## C9 F2 K1 Nb2 Sc4 Zr4 in R3m
r²SCAN+rVV10 results
particle elongation (Gibbs–Wulff construction): 1
relative area of the most exposed facet family in the Wulff construction: 75 %
5 nm particle formation energy: -1.150 eV per atom
Wadell sphericity of the Wulff polyhedron: 0.50

## Nb6 O1 in C2/m
r2SCAN results
density: 8.28 g cm⁻³
signed distance to the hull of all other phases (positive above): 12 meV per atom
crystal binding energy relative to isolated atoms: 6.54 eV per atom
total DOS at the Fermi energy: 0.62 per eV per atom

## dolomite-type MgSn(BO<sub>3</sub>)<sub>2</sub>(11-26)
r2SCAN results
surface energy γ: 1.27 J/m²

## Li2 S16 Si4 V7 in P1, gap: HSE06, wavelength: 589, thickness: 500
an independent-particle absorption spectrum (r²SCAN+rVV10, shifted to HSE06's gap) results
calculated energy of the absorption threshold above the fundamental gap: 0.33 eV
refractive index at a wavelength of 589 nm: 2.58
double refraction for 589 nm light: 0.095